DFT results

[r2SCAN+rVV10] Be2PoTe in P3m1: mass density = 6.22 g cm⁻³, E_hull (compound itself excluded from the hull) = 13 meV atom⁻¹, E_coh = 3.46 eV/atom
[r2SCAN+rVV10] Zn3Tl2Te4 in C222: mass density = 6.98 g cm⁻³, E_hull (compound itself excluded from the hull) = 70 meV atom⁻¹, E_coh = 2.59 eV/atom
[DFT (r2SCAN)] MgRbBO3 in P213: mass density = 3.36 g cm⁻³, E_hull (compound itself excluded from the hull) = -1 meV atom⁻¹, E_coh = 5.48 eV/atom
[DFT (r2SCAN)] TcLaSi in Pnma: mass density = 7.45 g cm⁻³, E_hull (compound itself excluded from the hull) = 114 meV atom⁻¹, E_coh = 5.47 eV/atom, total density of states (TDOS) at E_F = 0.74 per eV per atom